Computed values

Al(N(CH3)2)(CH3)2 adsorbed on Mo(111) / rev-vdW-DF2 / vibrational zero-point energy change accompanying adsorption: -0.01 eV / net charge of the adsorbed species by Bader analysis: -0.25 e / change in work function due to adsorption of one adsorbate per 1.2 nm²: -0.68 eV / largest harmonic frequency of the adsorbed species: 2977 cm⁻¹
Al(Me-amd)Cl2 adsorbed on Al-terminated θ-CuAl2(001), Me-amd: N,N'-dimethylacetamidinate / rev-vdW-DF2 / vibrational zero-point energy change accompanying adsorption: 0.01 eV / net charge of the adsorbed species by Bader analysis: -2.03 e / change in work function due to adsorption of one adsorbate per 1.46 nm²: 0.36 eV / largest harmonic frequency of the adsorbed species: 3018 cm⁻¹